Computed values

Within rev-vdW-DF2, the NHN adsorbate on Ru(101̄5) is found to have a minimum adsorbate–surface N–Ru distance of 2.01 Å, a length of the N–N bond in the adsorbed state of 1.41 Å and an intra-adsorbate N–H bond length of 1.03 Å.
Interstitial aluminum in rhombohedral indium(II) selenide (in the growth that favours it most, with chemical potentials relative to the elements of -0.72 eV for Al) was studied in r2SCAN+rVV10 with HSE06 band edges (remark: a lower state may be missing; the guest may have taken a host atom's site; not checked against measurements), where its formation energy at the VBM for charge state +1 equals 0.74 eV and its formation energy for EF in the middle of the band gap equals 1.31 eV.
Within PBE0-D3(BJ)//ωB97X-D3(BJ), the gas-phase dissociative ionization e⁻ + VMe3 → VMe2 + CH3⁺ + 2 e⁻ (remark: not checked against measurements) is found to have a thermochemical threshold at 0 K of 12.23 eV.
An O atom (bonded to 1 In, 2 Ga and 1 Zn at 1.87 to 2.36 Å) in In-Ga-Zn oxide (amorphous, 3:1:1 metal atomic ratio) (defect-free, quenched sample 2) was studied in r2SCAN with semicore states (remark: such values missed their lab check; a learned potential made the glass), where its nuclear quadrupole coupling constant C_Q of ¹⁷O equals 2.15 MHz.
adsorbed AlH(CH₃)₂I + adsorbed Cu → adsorbed AlH(CH₃)I + adsorbed Cu(CH₃) on Al-terminated θ-CuAl₂(001) was studied in harmonic transition-state theory on optB88-vdW//rev-vdW-DF2 (remark: the same calculation in rev-vdW-DF2 missed its lab check on barriers; the surface itself rearranges; the saddle is only one stage's, and another may be higher; DFT didn't follow the whole path), where its log₁₀(k1/s⁻¹), forward step, per site with θ = 1 for each adsorbed reactant, T = 200 °C equals 5.9, its log₁₀(k1/s⁻¹), forward step, per site with θ = 1 for each adsorbed reactant, T = 300 °C equals 6.9 and its log₁₀(k1/s⁻¹), forward step, per site with θ = 1 for each adsorbed reactant, T = 400 °C equals 7.7.
Within r2SCAN, the antipolar Pbca phase of Hf₀.₅Zr₀.₅O₂ with La substituted on 6.25% of the cation sites and 1.56% of the O sites vacant for charge compensation (clamped to the polar phase's (001) plane at +2% biaxial strain, in its own lowest orientation, one quasi-random Hf15Zr15La2O63 cell) (remark: not checked against measurements) is found to have a shortest pseudocubic lattice parameter of 4.982 Å, an intermediate edge length of the pseudocubic cell of 5.179 Å and a maximum pseudocubic lattice parameter of 5.404 Å.
Within PBE0-D3(BJ), gaseous AlEt3(PMe3) is found to have a dipole moment of the molecule, μ of 4.82 D, a HOMO eigenvalue of -6.22 eV, a calculated HOMO-LUMO energy gap of 5.78 eV, a ZPE of 808.0 kJ mol⁻¹, a S° at T = 298 K of 580 J/(mol K) and a harmonic wavenumber of the strongest infrared band of 634 cm^-1.
Within transition-state theory on r2SCAN+rVV10 (no better than guessing on published processes), the initial uptake of dimethylbis(methylcyclopentadienyl)hafnium with no inhibitor on clean (111) surface of platinum in comparison with amorphous SiO₂ bearing 4.1 OH per square nanometer (precursor at 10 Pa) (remark: this method missed its lab check on sticking probabilities; first steps on ideal surfaces, not a film's selectivity; one patch of a glass that a learned potential made; the slab has a lower form; this approach missed its lab check on selectivity; uptake on Pt(111) may be too high) is found to have a log10 of the uptake rate ratio of Pt(111) to SiO₂ at 150 °C of 0.7, a log10 of the uptake rate ratio of Pt(111) to SiO₂ at 250 °C of 1.7 and a log10 of the uptake rate ratio of Pt(111) to SiO₂ at 350 °C of 2.4.
A Zn atom (bonded to 4 O; 2.96 Å from the defect) at an O vacancy holding two H (charge 0; as two H on metals; the missing O was bonded to 2 In and 2 Zn; nearest metals Zn at 2.1 Å, Zn at 2.2 Å, In at 2.2 Å, In at 2.5 Å and Zn at 3.5 Å) in In-Ga-Zn oxide (amorphous, 1:1:2 metal atomic ratio) was studied in r2SCAN (remark: such values missed their lab check; a learned potential made the glass), where its ⁶⁷Zn quadrupolar coupling constant C_Q equals 23.1 MHz and its ηQ equals 0.08.
Within r2SCAN-D4//ωB97X-D3(BJ), the gas-phase ion-pair formation e⁻ + Ga(MeCp) → Ga⁺ + MeCp⁻ + e⁻ (remark: not checked against measurements) is found to have a thermochemical threshold at 0 K of 8.12 eV.
the gas-phase dissociative ionization e⁻ + AlMeI2 → AlMeI + I⁺ + 2 e⁻ was studied in PBE0-D3(BJ)//ωB97X-D3(BJ) (remark: not checked against measurements), where its thermochemical threshold at 0 K equals 13.85 eV.
the gas-phase reaction Al(C2H5)2F → AlH(C2H5)F + C2H4 was studied in ωB97M(2)//PBE0-D3(BJ) (remark: the same calculation in ωB97M-V missed its lab check on main-group barriers), where its transition-state enthalpy relative to reactants at 298 K, one step equals 148.4 kJ mol⁻¹.